Calculated properties

Within PBEsol, a Sc-for-Y substitution (Sc_{Y}) in rhombohedral Y₂Co₃Ge in #166 (1 in 8) is found to have a density of states within about 0.4 eV of the Fermi level of 1.100 states/eV per atom.
An Al-for-Fe substitution (Al_{Fe}) (site 1 of 2) in orthorhombic Fe₃O₄ in #38 (1 in 18) was studied in HSE06 (remark: doubtful: the cells may be in different spin or electronic states, so their differences needn't come from the stated change), where its density of states within about 0.4 eV of the Fermi level equals 0.002 states/eV per atom and its largest spin moment on one atom equals 4.108 μB.
orthorhombic Mo₂CoNi₂Si₄ in #44 was studied in optB88-vdW, where its density of states within about 0.4 eV of the Fermi level equals 0.524 states/eV per atom.
Within TASK, I substituting for S in Sc4PSe2S in P2/m (1 in 4) is found to have a density of states within about 0.4 eV of the Fermi level of 0.459 states/eV per atom.
Within r²SCAN+SOC, Rh substituting for Nb in AlB2-type NbB2 in P6/mmm (1 in 8) is found to have a density of states within about 0.4 eV of the Fermi level of 0.312 states/eV per atom.
Within PBEsol, tetragonal CeNiSb₂ in #129 is found to have a density of states within about 0.4 eV of the Fermi level of 2.065 states/eV per atom.
The neutral Ca vacancy (V_{Ca}) in hexagonal CaNi₃Al₂ in #191 (36-atom cell) was studied in r2SCAN, where its density of states within about 0.4 eV of the Fermi level equals 0.461 states/eV per atom.
A C-for-N substitution (C_{N}) in monoclinic CaLa₂SnN in #10 (1 in 6) was studied in HSE06, where its density of states within about 0.4 eV of the Fermi level equals 0.331 states/eV per atom.
Within PBEsol, a neutral Rh vacancy in RhPt3Al4 in R3 (32-atom cell) is found to have a density of states within about 0.4 eV of the Fermi level of 0.374 states/eV per atom.
orthorhombic SrFeSn₃ in #42 was studied in PBEsol, where its density of states within about 0.4 eV of the Fermi level equals 0.690 states/eV per atom, its spin polarisation near the Fermi level equals -34.97 % and its largest spin moment on one atom equals 1.336 μB.
Within HISS, orthorhombic Ti₄Cu₅Ag in #65 is found to have a density of states within about 0.4 eV of the Fermi level of 0.390 states/eV per atom, a spin polarisation near the Fermi level of -4.21 % and a largest spin moment on one atom of 0.876 μB.
Within PBEsol, monoclinic ordered Ta₁.₇₅Nb₀.₂₅C in #6 is found to have a density of states within about 0.4 eV of the Fermi level of 0.280 states/eV per atom, a shear modulus (Hill average) of 153.4 GPa, a Young's modulus (Hill average) of 387.1 GPa, a highest zone-centre vibration of the computed cell of 706.5 cm⁻¹, an energy of mixing from Nb2C and Ta2C in the Pnma structure of 2.261 meV/atom and a Poisson's ratio (Hill average) of 0.262.